First-principles data

Task: estimate the r2SCAN result for the (-122) surface of Pt14CuGe (P-1).
Answer: surface energy 1.61 J/m²

Q: What does r2SCAN give for the (001) surface of Sc2MgCu2 (P4/mbm)?
A: The surface energy is 1.37 J/m².

Q: What does r2SCAN give for AgCd2AlS4(101) (I-42m)?
A: The surface energy is 0.50 J/m².

Task: estimate the r2SCAN result for ThCr2Si2-type BaPd2As2(103) (I4/mmm).
Answer: surface energy 0.50 J/m²

Q: What does r2SCAN give for CsSc3Th2S6(0001) (R-3m)?
A: The surface energy is 0.35 J/m².

Task: estimate the r2SCAN result for the (11-26) surface of YbAgSn (P-6m2).
Answer: surface energy 0.95 J/m²

Q: What does r2SCAN give for Hf2Ta2O9(411) (Ima2)?
A: The surface energy is 1.44 J/m².

Q: What does r2SCAN give for Zr3CuN(001) (Cmcm)?
A: The surface energy is 2.10 J/m².